Computed values

According to r2SCAN+rVV10, Bi2CuI7(001) in P1, No. 1 (remark: perhaps lowered by a distortion) has a surface energy per unit area of 0.18 J m⁻².
At the Ziman's formula (on r2SCAN's electron-phonon coupling, with PBEsol's spin-orbit correction) level, ThB2C in Pmma, No. 51 (spin-orbit: if heavy) shows a phonon-limited TCR at room temperature (r2SCAN, including any SOC correction) of 0.491 % per K.
At the r2SCAN level, Hf4Zr6Rh9AuSn2Bi8 in P-4, No. 81 shows a total magnetic moment per atom of 0.00 Bohr magnetons per atom.
Experiment gives La3TaO7 (Cmcm) a band gap of 4.6 eV (orthorhombic weberite). According to HSE06, weberite-type La3TaO7 in Cmcm has a theoretical smallest valence-to-conduction band separation at the same k-point of 5.13 eV.